Calculated properties

Formula; System; Functional; Remark; Result
Zn_Al in Al(111) (site depth 2.4 Å); -; rev-vdW-DF2; -; "height h of Zn above the top atoms of the bare surface -2.38 Å; Zn displacement from the ideal lattice site 0.02 Å; shortest Zn–Al distance 2.84 Å; Bader charge on Zn -0.52 e; maximum relaxation distance of any host atom 0.02 Å"
one zinc atom replacing a host atom in the outermost atomic plane of the stepped (211) face of iridium; -; rev-vdW-DF2; -; "height h of Zn above the top atoms of the bare surface 0.12 Å; Zn displacement from the ideal lattice site 0.12 Å; shortest Zn–Ir distance 2.71 Å; Bader charge on Zn 0.42 e; maximum relaxation distance of any host atom 0.06 Å"
Zn substituting for one Ta atom at a depth of 0.8 Å in Si-terminated TaSi2(10-12); zinc relaxes away from the ideal site; rev-vdW-DF2; -; "height h of Zn above the top atoms of the bare surface 0.55 Å; Zn displacement from the ideal lattice site 1.99 Å; shortest Zn–Si distance 2.41 Å; shortest Zn–Ta distance 2.74 Å; Bader charge on Zn 0.16 e; maximum relaxation distance of any host atom 0.85 Å"
Zn in place of one Rh atom 0.2 Å below the Al/Rh-terminated RhAl(110) surface; -; rev-vdW-DF2; -; "height h of Zn above the top atoms of the bare surface 0.27 Å; Zn displacement from the ideal lattice site 0.46 Å; shortest Zn–Al distance 2.69 Å; shortest Zn–Rh distance 2.88 Å; Bader charge on Zn -0.24 e; maximum relaxation distance of any host atom 0.15 Å"
Zn in place of one Si atom 1.4 Å below the Si-terminated NiSi2(111) surface; -; rev-vdW-DF2; -; "height h of Zn above the top atoms of the bare surface -1.48 Å; Zn displacement from the ideal lattice site 0.04 Å; shortest Zn–Ni distance 2.43 Å; shortest Zn–Si distance 2.65 Å; Bader charge on Zn 0.27 e; maximum relaxation distance of any host atom 0.13 Å"
Zn in place of one Mo atom 2.1 Å below the Mo(110) surface; -; rev-vdW-DF2; -; "height h of Zn above the top atoms of the bare surface -2.15 Å; Zn displacement from the ideal lattice site 0.02 Å; shortest Zn–Mo distance 2.75 Å; Bader charge on Zn -0.10 e; maximum relaxation distance of any host atom 0.11 Å"
one Zn atom replacing one Si atom 3.1 Å under the Si-terminated (111) face of TiSi2 in the C54 structure; a < b < c setting; rev-vdW-DF2; the clean surface is partly reconstructed; "height h of Zn above the top atoms of the bare surface -3.10 Å; Zn displacement from the ideal lattice site 0.04 Å; shortest Zn–Si distance 2.56 Å; shortest Zn–Ti distance 2.64 Å; Bader charge on Zn -0.20 e; maximum relaxation distance of any host atom 0.12 Å"
Zn in place of one Al atom 4.0 Å below the Al-terminated Al3Ta(110) surface; -; rev-vdW-DF2; -; "height h of Zn above the top atoms of the bare surface -3.96 Å; Zn displacement from the ideal lattice site 0.01 Å; shortest Zn–Ta distance 2.72 Å; shortest Zn–Al distance 2.83 Å; Bader charge on Zn -0.52 e; maximum relaxation distance of any host atom 0.03 Å"
substitutional Zn at a lattice site 2.2 Å below the stepped Rh(211) surface; -; rev-vdW-DF2; -; "height h of Zn above the top atoms of the bare surface -2.26 Å; Zn displacement from the ideal lattice site 0.03 Å; shortest Zn–Rh distance 2.61 Å; Bader charge on Zn 0.48 e; maximum relaxation distance of any host atom 0.03 Å"
Zn substituting for one Ti atom at a depth of 1.3 Å in Al-terminated γ-TiAl(110); 4-atom cell indexing; rev-vdW-DF2; -; "height h of Zn above the top atoms of the bare surface -0.92 Å; Zn displacement from the ideal lattice site 0.39 Å; shortest Zn–Al distance 2.67 Å; shortest Zn–Ti distance 2.79 Å; Bader charge on Zn -0.75 e; maximum relaxation distance of any host atom 0.12 Å"
Zn substituting for one Mo atom at a depth of 1.5 Å in Si-terminated Mo3Si(110); zinc relaxes away from the ideal site; rev-vdW-DF2; -; "height h of Zn above the top atoms of the bare surface -0.15 Å; Zn displacement from the ideal lattice site 1.38 Å; shortest Zn–Si distance 2.34 Å; shortest Zn–Mo distance 2.70 Å; Bader charge on Zn -0.07 e; maximum relaxation distance of any host atom 0.16 Å"
Zn in place of one Si atom 2.1 Å below the Ru/Si-terminated CsCl-type RuSi(110) surface; -; rev-vdW-DF2; -; "height h of Zn above the top atoms of the bare surface -2.14 Å; Zn displacement from the ideal lattice site 0.04 Å; shortest Zn–Ru distance 2.53 Å; shortest Zn–Si distance 2.89 Å; Bader charge on Zn 0.42 e; maximum relaxation distance of any host atom 0.07 Å"